Ni4ScMg3 (space group P4/mmm, #123), neutral missing Mg atom (V_Mg) (next to 5 Mg, 8 Ni and 1 Sc), 32-site supercell, all Δμ = 0 relative to the elemental phases by SevenNet-l3i5 (machine-learned potential) -> formation enthalpy 2.02 eV
Ba3Sr (space group P-6m2), (11-20) surface, 8.6 Å film by DFT-r2SCAN -> vacuum work function 2.35 eV